First-principles data

formula  symmetry  case  functional  remark  result
surface-fluorinated rutile-type SnO<sub>2</sub>(110) with an areal F density of 9.3 nm⁻²  -  ligand transfer F* + HCl → Cl* + HF, which hands Cl to a top Sn atom (originally bonded to 5 O and 1 F), 1.29 nm^2 surface supercell  rev-vdW-DF2//r2SCAN+rVV10  not checked against measurements; sensitive to the slab's thickness  adsorption energy before reaction (negative if bound) -0.28 eV; reaction energy (from the separated reactants to the separated products) -0.25 eV; reaction energy (from the separated reactants to the adsorbed products, before desorption) -0.54 eV; desorption energy of the gaseous product 0.29 eV
hydroxylated β-Ga2O3(010), with 5.8 terminal OH and 5.8 bridging OH per nm²  -  C atom (in C6H18N3Ti; bonded to 3 H and N; one of 6 alike) of the adsorbed product of the step O-H* + Ti(NMe2)4 → O-Ti(NMe2)3* + HNMe2, coverage 0.73 per nm²  PBEsol ΔSCF on r2SCAN+rVV10 geometries  not checked against measurements; the product may have lower forms  core-level C 1s binding-energy shift (relative to C bonded to 3 H and N in gaseous Ti(NMe2)4, a mean over 8 such atoms) -0.34 eV
monoclinic HfO2  P21/c  interstitial H next to interstitial O, net spin 1 μB at charge -2 and 0 μB at charge -3, in a metastable form at charge -3  r²SCAN  one charge is never the lowest (negative U); the pair isn't bound at some charges; this method missed its lab check  transition level above valence band (-2/-3) 2.79 eV; transition level below conduction band (-2/-3) 1.80 eV
wurtzite aluminum nitride  -  Ag at the Al position (AgAl), total magnetization (μB): 1 for q = -1, 0 for q = -2  r2SCAN + one-dimensional multiphonon theory with HSE06 coupling  the carrier changes its orbital on the way; from an extrapolated curve; other routes probably dominate; such values missed their lab check badly, and real capture can be far faster  direct multiphonon capture cross-section at 300 K (hole capture at charge -2) 2.5e-18 cm²
titanium disilicide (TiSi<sub>2</sub>)  No. 70  tantalum atoms randomly occupying titanium lattice sites, defect-to-lattice-site ratio 6.2:100, corresponding to 19% of the titanium positions  PBEsol  -  typical distance from Ta to the nearest Ta 4.19 Å; typical distance from Ta to the nearest Ti 3.17 Å; typical distance from Ta to the nearest Si 2.57 Å; typical distance from Ti to the nearest Ti 3.18 Å; typical distance from Ti to the nearest Si 2.53 Å; typical distance from Si to the nearest Si 2.51 Å
silicon dangling bond back-bonded to three silicon atoms near the interface of HfSiO<sub>4</sub> with Si(001)  -  0.6 Å into the Si from interface 1, the upper (001) face of Si against HfSiO4, total charge 0, reaction: Si-H → H in one of that atom's back bonds  HISS  one path at one site in one model; the same calculation in HSE06 missed its lab check  forward barrier 1.92 eV; reverse barrier 0.19 eV; reaction energy (final less initial state) 1.73 eV
hexagonal La2O3  P-3m1  F on O's site next to N on O's site, charge -1, spin 1/2, on the O site with 6 La at a mean 2.73 Å and the O site with 4 La at a mean 2.39 Å, about Cs symmetry, nucleus: O with 4 La at 2.32 to 2.46 Å, 2.46 Å from the atom with the most spin, mean of 2 alike  PBEsol on HSE06 geometries  this charge is never the stable one; the defect's images may have set the spin's place; the sign means little, as η is near 1  quadrupole coupling eQVzz/h of ¹⁷O 0.88 MHz
amorphous InGaZnO_x (In/Ga/Zn molar ratio 5/1/6)  -  O atom (bonded to 1 In and 3 Zn; 3.04 Å from the defect) at an O vacancy holding one H (charge -1; as H on metal; the missing O was bonded to 3 In and 1 Zn; nearest metals Zn at 1.7 Å, In at 1.9 Å, In at 2.7 Å, Zn at 3.1 Å and In at 3.2 Å)  HSE06 on r2SCAN geometries  such values missed their lab check; a learned potential made the glass; metals trap two of the electrons, and in HSE06 such forms are almost never as stable as charge +1  quadrupole coupling C_Q of ¹⁷O -3.08 MHz
unsupported (111) nanosheet comprising 5 cationic layers of orthorhombic Pbcn-ZrO<sub>2</sub>  -  Miller indices referred to a 5.0 × 5.6 × 5.2 Å cell, NH substituted for O, 2 per 48 Å² surface cell on each side  r2SCAN+rVV10  not checked against measurements; the Pbcn crystal isn't quite a minimum; it may have no barrier to the lower form; sensitive to the arrangement of H; only metastable; the k-mesh can miss a band edge  electron affinity (from the bulk band edge, mean of both faces) 1.86 eV
bromellite (beryllium oxide)  -  interstitial B atom (B<sub>i</sub>), in the q = +3 charge state  r²SCAN  -  distance from B to O (the 4th nearest O) 1.55 Å; stretching force constant between B and O (the 4th nearest O) 4.1 eV/Å²
indium gallium oxide (amorphous, 1 In per 1 Ga)  -  nearest metal to an H on metal at an O vacancy holding two H (charge +2)  LAK ΔSCF on r2SCAN geometries  not checked against measurements; a learned potential made the glass; some sites aren't minima in HSE06  scatter (1σ) of the core-level Ga 2p binding-energy shift (over 7 sites where that is Ga) 0.28 eV
H-terminated Si(111) (one H per surface Si) after addition of 0.9 HF per nm²  -  recoil ejection of H from the surface, PKA: H with 1 H–Si bond to the surface, depth from topmost atom: 0.69 Å, direction: outward normal, cell: 1.15 nm², temperature: 0 K  RPBE on r2SCAN geometries  the same calculation in r2SCAN missed its lab check on differences between elements' cohesive energies  frozen-atom removal energy (to take neutral H far away with every atom frozen) 3.31 eV
one Mn adatom on the Ir(111) surface biaxially compressed by 1.5%  -  -  r2SCAN+rVV10  -  distance to the nearest Ir atom (at its lowest site) 2.53 Å; height above the clean surface's outermost atom (at its lowest site) 2.01 Å; Bader charge (at its lowest site) 0.83 e; magnitude of its Hirshfeld spin moment (at its lowest site) 4.43 μB; energy in the hcp hollow less that in the fcc hollow -0.031 eV
[Ge(OH)<sub>5</sub>]⁻ + C<sub>6</sub>H<sub>6</sub>O = [Ge(C<sub>6</sub>H<sub>5</sub>O)(OH)<sub>4</sub>]⁻ + H<sub>2</sub>O (aqueous)  -  ligand, in any protonation state: phenolate  ωB97M-V/SMD//B3LYP-D4 with no outer waters  not checked against measurements, and ωB97M-V/SMD's mean absolute error on binding constants is 9.3 log units  log10 of the equilibrium constant at 25 °C 0.0; standard Gibbs energy of reaction at 25 °C 0.1 kJ/mol
4H-SiC  P63mc  B on C's site next to P on Si's site, 4H polytype, charge +1, spin 1/2, on the quasi-cubic site of C and the quasi-cubic site of Si, about C1 symmetry, nucleus: C with 4 Si at 1.89 to 1.91 Å, 3.07 Å from the atom with the most spin, mean of 2 alike  HSE06  -  isotropic ¹³C hyperfine coupling a 15.2 MHz; axial ¹³C hyperfine coupling b (A∥ = a + 2b) 11.5 MHz; net spin on the atom (in its Voronoi cell) 0.104 electrons; net s spin on the atom (in its PAW sphere) 0.004 electrons; net p spin on the atom (in its PAW sphere) 0.063 electrons
(101)-oriented alpha-cristobalite SiO<sub>2</sub> with 4.9 Q3 Si-OH surface sites per nm²  -  band of the C-C stretch of CH3 bonded to C (mixed with the skeletal bend at C bonded to three C and Hf; 2 modes per cell) at the reacting site after the step O-H* + Hf(MeCp)2Me(OMe) → O-Hf(MeCp)2Me* + MeOH, supercell cross-section 1.6 nm²  PBEsol  not checked against measurements; the product may have lower forms; rough, from few k-points  infrared intensity (per cell, summed over both in-plane directions) 16 km/mol